Calculated properties

rev-vdW-DF2 gives Ti(N(CH3)2)2Cl2 adsorbed on Si-terminated C54-TiSi2(111) precovered with 8.8 Si per nm² (cell cross-section 1.36 nm^2) a nearest surface Si distance from adsorbate N of 1.89 Å, a longest Ti-N bond length in the adsorbate of 2.14 Å, a longest C-N bond length in the adsorbate of 1.50 Å and a longest Ti-Cl bond length in the adsorbate of 2.25 Å.